Simulation summary

| Crystal | Space group | Case | Theory | Remark | Result |
|---|---|---|---|---|---|
| MgCu2Zn4 | #139 | - | PBEsol | - | density of electronic states g(E) within roughly 0.2 eV on either side of the Fermi level 0.306 states/eV per atom |
| RhPt5 | #65 | - | PBEsol | - | density of electronic states g(E) within roughly 0.2 eV on either side of the Fermi level 1.823 states/eV per atom; arithmetic mean of the Voigt and Reuss shear moduli 85.82 GPa; Hill-averaged Young's modulus 234.3 GPa; Poisson's ratio νH in the Hill approximation 0.365; longitudinal acoustic velocity (polycrystalline average) 4.471 km s⁻¹; polycrystalline shear wave velocity 2.062 km s⁻¹ |
| LaAuAs | #156 | (11-20)-oriented surface, 11.0 Å slab | MS-PBEl | - | density of electronic states g(E) within roughly 0.2 eV on either side of the Fermi level 0.283 states/eV per atom |
| TiAg2Al | - | (110) film, roughly 8 angstroms thick | vdW-DF-C09 | doubtful | density of electronic states g(E) within roughly 0.2 eV on either side of the Fermi level 0.806 states/eV per atom; electron spin polarization in an energy window around EF 12.01 % |
| La3PSe2 | #12 | (010)-oriented surface, 6.4 Å slab | r²SCAN+SOC | - | density of electronic states g(E) within roughly 0.2 eV on either side of the Fermi level 0.387 states/eV per atom |
| Sc2Pd3Sn2 | #160 | (11-20)-oriented surface, 9.1 Å slab | HSE06 | - | density of electronic states g(E) within roughly 0.2 eV on either side of the Fermi level 0.544 states/eV per atom |
| Rh2Pt | #62 | (100)-oriented surface, 5.4 Å slab | HSE06 | - | density of electronic states g(E) within roughly 0.2 eV on either side of the Fermi level 1.232 states/eV per atom |
| Au3Ge2 | #2 | - | LDA | - | density of electronic states g(E) within roughly 0.2 eV on either side of the Fermi level 0.339 states/eV per atom |
| BaZrIr | #129 | - | PBEsol | - | density of electronic states g(E) within roughly 0.2 eV on either side of the Fermi level 0.967 states/eV per atom; arithmetic mean of the Voigt and Reuss shear moduli 18.28 GPa; Hill-averaged Young's modulus 48.92 GPa; C11 116.4 GPa; C12 52.88 GPa; C13 38.73 GPa |
| Zr2N | #141 | (101)-oriented surface, 8.1 Å slab | r²SCAN+rVV10 | - | density of electronic states g(E) within roughly 0.2 eV on either side of the Fermi level 0.949 states/eV per atom |
| Cu2ZnSnSeTe3 | #8 | - | PBEsol | - | density of electronic states g(E) within roughly 0.2 eV on either side of the Fermi level 0.093 states/eV per atom |
| Zr3C2 | #166 | (11-20)-oriented surface, 8.3 Å slab | PBEsol | - | density of electronic states g(E) within roughly 0.2 eV on either side of the Fermi level 0.598 states/eV per atom |
| HfPd2Au | #123 | (110)-oriented surface, 12.1 Å slab | r²SCAN+SOC | - | density of electronic states g(E) within roughly 0.2 eV on either side of the Fermi level 0.378 states/eV per atom |
| ScAu | #221 | - | HSEsol | - | density of electronic states g(E) within roughly 0.2 eV on either side of the Fermi level 0.480 states/eV per atom; average vF 8.046 10⁵ m/s |
| Hf5C4N | #12 | - | BEEF-vdW | - | density of electronic states g(E) within roughly 0.2 eV on either side of the Fermi level 0.153 states/eV per atom |
| Hf2ZnN | - | (11-20) film, about 10 Å thick (on the ordered crystal's own axes), with Mg for the outermost Zn | r²SCAN | - | density of electronic states g(E) within roughly 0.2 eV on either side of the Fermi level 0.452 states/eV per atom |